Simulation summary

According to HSE06 ΔSCF on r2SCAN+rVV10 geometries, a surface Ti atom (bonded to 5 O, and to F of the adsorbate; 1.3 Å below the adsorbate-free surface's top heavy atom; one of 2 alike) beside reacted F2 (split into 2 × F (on Ti)) on hydroxylated (001) face of anatase-phase TiO₂ bearing 4.7 terminal OH groups per square nanometer (surface coverage 0.78 nm⁻²) (remark: its lab check passed, but had no case like this; the real surface's full reconstruction is left out; its calibration, in a metal, may not carry over; other products may be lower; less sure for a transition metal in a compound) has a binding energy Eb of the titanium 2p3/2 level with respect to the vacuum level of the surface without adsorbates (calibrated to one measured line) of 463.81 eV. At the LAK ΔSCF on r2SCAN geometries level, a Ti atom (bonded to 1 O at 1.92 Å and 4 N at 1.99 to 2.33 Å; 2.3 Å from the defect's centre; 0.3 Å outside the electrode's outer plane) at an N vacancy (in the electrode's outer plane) in a stack of TiN(001)–amorphous SiO₂–TiN(001) junction with O added at an areal density of 1.7 nm⁻² (remark: atoms' shifts narrowly missed their lab check; one small model of the interface) shows a Ti 2p3/2 XPS peak position in binding energy (EF = 0, calibrated to one measured peak) of 455.64 eV and a shift in the titanium 2p binding energy from its average in the interior of the electrode in the structure without the defect of 0.67 eV. At the RPBE ΔSCF on r2SCAN+rVV10 geometries level, a surface Ti atom (bonded to 5 N and H; 0.1 Å below the adsorbate-free surface's top heavy atom; one of 3 alike) beside the adsorbed product of the step SiH3(NSi2H6) → SiH3* + NSi2H6* on clean TiN(100) slab (surface coverage 0.86 nm⁻²) (remark: its lab check passed, but had no case like this; the program warned about the relaxation's electronic state; its calibration, in a metal, may not carry over; the product may have lower forms) shows a Ti 2p3/2 core-level binding energy (CLBE, Fermi-level reference, aligned to one measured peak) of 454.77 eV. According to PBEsol ΔSCF on r2SCAN geometries, a Ti atom (bonded to 1 H at 2.04 Å, 3 N at 2.07 to 2.10 Å and 2 O at 2.16 to 2.38 Å; bonded to the added H; in the electrode's outer plane that the polarization points away from) at H on O's site (1.2 Å outside the electrode's outer plane that the polarization points away from) in a stack of orthorhombic Hf₀.₅Zr₀.₅O₂ sandwiched between two TiN(111) electrodes with 5.6 extra O/nm² (remark: atoms' shifts narrowly missed their lab check; one small model of the interface; the oxide has a head-to-head domain wall) has a Ti 2p3/2 XPS peak position in binding energy (EF = 0, calibrated to one measured peak) of 455.19 eV, a shift in the titanium 2p binding energy from its average in the interior of the electrode in the structure without the defect of -0.40 eV, an initial-state part of ΔEB(Ti 2p) w.r.t. the mean EB of interior electrode sites with the defect absent of -0.23 eV and a ΔEB(Ti 2p), final-state component, with zero at the mean line inside the electrode of the defect-free stack of -0.17 eV.